First-principles data

| Crystal | Space group | System | Theory | Remark | Substitution energy [eV] |
|---|---|---|---|---|---|
| SrLaCuTe3 | Cmcm, #63 | Mg_{Cu}, 1 in every 6 substituted | WC | doubtful: it includes the strain energy of another functional's geometry | -0.72 |
| Zr2AgSe4 | I4_1/amd, #141 | Au_{Ag}, 1 in every 4 substituted | DFT-PBEsol | - | 0.41 |
| M'-YTaO4 | P2/c | Rh substituting for Y, 1 in 4 | DFT-PBEsol | - | 9.10 |
| ordered RbMg0.5Cd0.5F3 | P4/mmm, #123 | Bi_{Cd}, 1 in every 4 substituted | DFT-PBEsol | - | 2.53 |